V$_{4}$ZnGeC$_{2}$ in No. 187, nitrogen atom occupying a carbon lattice site ($\mathrm{N_{C}}$), 1-in-8 replacement | PBEsol | energy of substitution -1.35 eV
FePdNi$_{2}$N in No. 123, phosphorus atom occupying a nitrogen lattice site ($\mathrm{P_{N}}$), 1-in-6 replacement | r2SCAN (remark: doubtful: it includes the strain energy of another functional's geometry) | energy of substitution 1.23 eV
Rh$_{4}$GaAl$_{3}$ in No. 123, ruthenium atom occupying a rhodium lattice site ($\mathrm{Ru_{Rh}}$), 1-in-16 replacement | PET-OMAD-S (machine-learned potential) | energy of substitution 0.50 eV
orthorhombic CaZrO$_{3}$ in No. 62, carbon atom occupying an oxygen lattice site ($\mathrm{C_{O}}$) (3-fold site), 1-in-24 replacement | r2SCAN | energy of substitution 9.13 eV
stannite Cu2ZnGeS4 in I-42m, V substituting for Zn, 1 in 4 | MACE-MPA-0+D3(BJ) (machine-learned potential) | energy of substitution 0.64 eV
LaCu$_{2}$Bi$_{2}$S$_{2}$O$_{4}$ in No. 12, boron atom occupying a sulfur lattice site ($\mathrm{B_{S}}$), 1-in-8 replacement | PET-OMAD-S (machine-learned potential) (remark: doubtful: it includes the strain energy of another functional's geometry) | energy of substitution 2.46 eV
monoclinic SrNb$_{2}$O$_{6}$, selenium atom occupying an oxygen lattice site ($\mathrm{Se_{O}}$) (site 5 of 6), 1-in-24 replacement | r2SCAN | energy of substitution 4.90 eV
Pb2Sn4SSe5 in P1, I substituting for Se (site 3 of 5), 1 in 10 | PET-OMAD-S (machine-learned potential) | energy of substitution 0.35 eV
W2B in I4/mcm, Se substituting for B, 1 in 8 | TM (remark: doubtful: it includes the strain energy of another functional's geometry) | energy of substitution 4.02 eV
Lu$_{4}$B$_{3}$C$_{4}$ in No. 10, nitrogen atom occupying a carbon lattice site ($\mathrm{N_{C}}$) (site 2 of 2), 1-in-16 replacement | PET-OMat-S (machine-learned potential) | energy of substitution -2.55 eV
chalcopyrite ZnGeAs2 in I-42d, Ga substituting for Ge, 1 in 10 | rev-vdW-DF2 (remark: doubtful: it includes the strain energy of another functional's geometry) | energy of substitution -0.31 eV
In8P4As3Sb in P3m1, Ge substituting for As (site 3 of 3), 1 in 9 | PET-OMat-S (machine-learned potential) | energy of substitution 1.07 eV
Pt$_{2}$B in No. 194, beryllium atom occupying a platinum lattice site ($\mathrm{Be_{Pt}}$), 1-in-16 replacement | SOGGA (remark: doubtful: it includes the strain energy of another functional's geometry) | energy of substitution 0.22 eV
ZnGa2S4 in P-42m, P substituting for S, 1 in 16 | r2SCAN | energy of substitution 2.02 eV
Ti$_{10}$Ga$_{6}$N in No. 162, tungsten atom occupying a titanium lattice site ($\mathrm{W_{Ti}}$) (site 2 of 3), 1-in-20 replacement | HSE06 (remark: doubtful: it includes the strain energy of another functional's geometry) | energy of substitution 0.70 eV
LaGa$_{3}$ in No. 194, silicon atom occupying a gallium lattice site ($\mathrm{Si_{Ga}}$), 1-in-18 replacement | r2SCAN+SOC | energy of substitution 0.25 eV
TaMoS$_{3}$Se in No. 1, chromium atom occupying a molybdenum lattice site ($\mathrm{Cr_{Mo}}$) (next to 3 S and 3 Se), 1-in-4 replacement | rVV10 | energy of substitution 0.63 eV
Tl$_{2}$ReBr$_{6}$ in No. 12, selenium atom occupying a bromine lattice site ($\mathrm{Se_{Br}}$) (site 1 of 2), 1-in-24 replacement | PET-OMat-S (machine-learned potential) (remark: not the ground state; doubtful: it includes the strain energy of another functional's geometry) | energy of substitution 1.21 eV
Sn3Ge6Si in Cm, Al substituting for Ge (site 2 of 6), 1 in 18 | r2SCAN | energy of substitution 0.10 eV
TiAl2 in P63/mmc, V substituting for Ti, 1 in 12 | PET-OMat-S (machine-learned potential) | energy of substitution 0.94 eV
Ba$_{2}$PtSi in No. 38, cesium atom occupying a barium lattice site ($\mathrm{Cs_{Ba}}$) (next to 6 Ba, 3 Pt and 4 Si), 1-in-16 replacement | OFR2 (remark: doubtful: it includes the strain energy of another functional's geometry) | energy of substitution 1.13 eV
Hf$_{2}$VN$_{3}$ in No. 164, tantalum atom occupying a vanadium lattice site ($\mathrm{Ta_{V}}$), 1-in-4 replacement | r2SCAN (remark: doubtful) | energy of substitution 0.04 eV
Pd3Au2In3 in P63/mcm, Hg substituting for Au, 1 in 8 | GAM | energy of substitution 0.58 eV
chalcopyrite ZnGeP$_{2}$ in No. 122, cadmium atom occupying a germanium lattice site ($\mathrm{Cd_{Ge}}$), 1-in-8 replacement | MS-B86bl (remark: doubtful: it includes the strain energy of another functional's geometry) | energy of substitution 1.83 eV